{"formula": "I4/mmm Ba2SnO4(001) on Fm-3m MgSe(100)", "xc": "r2SCAN+rVV10 with HSE06 band edges", "valence band step from MgSe to Ba2SnO4 [eV]": -1.89, "conduction band step from MgSe to Ba2SnO4 [eV]": 0.00}
{"formula": "orthorhombic InGaN2(100) [wurtzite (11-20)] contacted by hexagonal WC(10-10)", "xc": "r2SCAN+rVV10 with HSE06 band edges", "remark": "this method failed a lab check: a barrier's change between two metals on one substrate", "electron Schottky barrier [eV]": -0.69, "hole Schottky barrier [eV]": 2.29}
{"formula": "cubic SiGe(110) contacted by cubic Nb3Al2C(110)", "xc": "r2SCAN+rVV10 with HSE06 band edges", "remark": "this method failed a lab check: a barrier's change between two metals on one substrate", "electron Schottky barrier [eV]": 0.70, "hole Schottky barrier [eV]": 0.31}
{"formula": "Sn0.8Zr0.2O2 on 4H-SiC", "xc": "DFT (r2SCAN)", "remark": "a learned potential made the glass", "volumetric mass density of the gate dielectric [g/cm3]": 5.962, "ε_inf (insulator)": 4.070}